First-principles data

crystal & system & functional & remark & result \\
\hline
bare Pt(111) surface & ordered monolayer of the phosphonic acid C6H7O3P (R-PO(OH)2 → RPO3* + H2, R = phenyl), Γ = 3.75 molecules nm⁻², 1/cell & rev-vdW-DF2 & - & average number of molecule–surface bonds 3 per molecule; average O–Pt bond length (molecule–surface) 2.08 Å \\
Cu2O(111) (clean surface) & C atom (bonded to H, 2 C and Hf; one of 5 alike) of intact adsorbed HfCp(NMe2)3, at a coverage of 0.81/nm² & PBEsol ΔSCF on r2SCAN+rVV10 geometries & its lab check passed, but had no case like this; another termination may be more stable; the surface is metastable, as it has a lower form; partly dissociated, with a bond stretched by over 18%; less sure, as electrons probably drifted into a level that the hole pulls down & BE(C 1s) relative to E_vac of the surface prior to adsorption (single-line experimental calibration) 290.25 eV \\
amorphous indium-zinc oxide (1:3 In:Zn) & Zn atom (bonded to 5 O; 2.50 Å from the defect) at interstitial H (charge +1; as a hydroxyl; nearest metals Zn at 2.2 Å, Zn at 2.3 Å, Zn at 2.5 Å, Zn at 2.7 Å and Zn at 2.7 Å) & r2SCAN & not checked against measurements; a learned potential made the glass; without the cell's charged background, about 0.2 eV higher per unit of positive charge; with the core hole its sign may differ & initial-state Zn 1s core-level shift (CLS) from the mean Zn binding energy in the defect-free film 0.53 eV; Zn 1s BE shift (initial state only, same atom, defective minus pristine) 0.18 eV \\
gas-phase reaction SiF4 + CH3C(O)OH → SiF3OC(CH3)(O) + HF & - & ωB97M-V//ωB97X-D3(BJ) & - & ΔrH(298 K) 48.9 kJ/mol; reaction free energy ΔG at 100 °C and 1 bar 52.7 kJ/mol; reaction free energy ΔG at 200 °C and 1 bar 53.9 kJ/mol; reaction free energy ΔG at 300 °C and 1 bar 55.0 kJ/mol; reaction free energy ΔG at 400 °C and 1 bar 56.1 kJ/mol \\
MoOCl4 adsorbed on bare monoclinic HfO2(-111) & coverage 0.76 per nm², intact & RPA+rSE@PBEsol//r2SCAN+rVV10 & not checked against measurements & energy of adsorption, negative when adsorption is favorable -3.13 eV \\
ferroelectric Pca2_1 HfO2(001) film sandwiched between W(110) electrodes under short-circuit conditions & 8 cation planes thick, bcc W strained to fit the film, abrupt single-domain model, polarization counted from cubic fluorite, with 1/2 O removed and 1/2 N added for each outermost cation at its top interface, polarized away from the top interface & LDA on r2SCAN+rVV10 geometries & not checked against measurements & Φn(top interface) − Φn(stoichiometric top interface) -0.07 eV \\
O2* → 2O* step on Ru(10-15) precovered with 2,3-dimethylbutadiene (dmbd) at 1.2 per nm² & 1.69 nm² cell, dmbd: 2,3-dimethylbutadiene & harmonic transition-state theory on optB88-vdW//rev-vdW-DF2 & the same calculation in rev-vdW-DF2 missed its lab check on clean surfaces' barriers; any barrier to entering the layer is left out & base-10 logarithm of the reaction probability per incident gas molecule at 300 °C, if not blocked by the layer 0.0 \\
Ti(0001) whose terrace holds 3.4 I atoms per nm² & etch step *TiI + *I → TiI2(g) (the Ti is an adatom, and takes I from the terrace), simulation cell with a 1.19 nm² cross-section parallel to the surface & rev-vdW-DF2//r2SCAN+rVV10 & not checked against measurements; its electronic state is in doubt; r2SCAN+rVV10's magnetism here may be an artefact; the product is barely a minimum; the saddle may be that of another motion & reverse activation energy from the adsorbed products 0.04 eV \\